{"compound": "ordered InSb0.5As0.5", "space_group": "P-4m2", "system": "uniaxially strained by -1% along [110]", "method": "DFT-PBEsol", "energy relative to the unstrained cell [meV/atom]": 0.295, "uniaxial stress, positive in tension [GPa]": -0.346}
{"compound": "Ti3Pt", "space_group": "Pm-3n", "system": "[110], [001] shear strain component = +0.75%", "method": "PET-OMAD-S (machine-learned potential)", "energy relative to the unstrained cell [meV/atom]": 0.216, "shear stress [GPa]": 0.585}